Compound, System, Theory, Remark, Result
surface reaction CH3CH2I* → CH3CHI* + H* on the (0001) face of ruthenium at an initial methylcyclopentadienyl (MeCp) coverage of 1.9 nm⁻², 1.59 nm² cell, optB88-vdW//rev-vdW-DF2, not checked against measurements; an adsorbed state may be short-lived, "energy change of the surface reaction, each species adsorbed on its own 1.42 eV"
surface step Ir(acac)3* + H* → Ir(acac)2* + Hacac* on the iridium (100) surface, "Hacac: acetylacetone (enol), acac: acetylacetonate", rev-vdW-DF2, this method puts whole depositions too far uphill, "energy change of the surface reaction, each species adsorbed on its own -2.20 eV"
reaction CuCl* + H* → Cu* + HCl* on Al/Cu-terminated η2-CuAl(001) (axes b < c < a), -, rev-vdW-DF2, this method puts whole depositions too far uphill, "energy change of the surface reaction, each species adsorbed on its own 1.87 eV"
SiH2I2* → SiHI2* + H* step on Si-terminated t-MoSi2(112) at a C6H6 precoverage of 1.8 nm⁻², 1.65 nm² cell, optB88-vdW//rev-vdW-DF2, not checked against measurements; an adsorbed state may be short-lived, "energy change of the surface reaction, each species adsorbed on its own -0.90 eV"
the reaction SiH2(CH3)2* → SiH(CH3)2* + H* on Co(0001), -, r²SCAN+rVV10//rev-vdW-DF2, not checked against measurements, "energy change of the surface reaction, each species adsorbed on its own -1.81 eV"
bond-breaking step that turns adsorbed Hf(NH)F into adsorbed Hf(NH) plus fluorine adatom on Hf/N-terminated HfN(100), -, RPBE//rev-vdW-DF2, this method puts whole depositions too far uphill, "energy change of the surface reaction, each species adsorbed on its own 0.67 eV"
the reaction TaF* → Ta* + F* on Si-terminated TaSi2(10-12) precovered with 3.9 Cl per nm², 1.53 nm² cell, RPBE//rev-vdW-DF2, this method puts whole depositions too far uphill; an adsorbed state may be short-lived, "energy change of the surface reaction, each species adsorbed on its own 1.22 eV"
H-terminated Ge(001)-(2×1) under −1.5% biaxial strain, "reaction H* + H* → H2(g) (recombinative desorption) at neighbouring atoms of two dimers in one row (Ge-H and Ge-H), 2.48 nm² cell", r²SCAN+rVV10, not checked against measurements, "overall reaction energy, products separated 1.65 eV; reaction energy, final state = products on the surface before desorption 1.62 eV; E_des of the gaseous product 0.03 eV"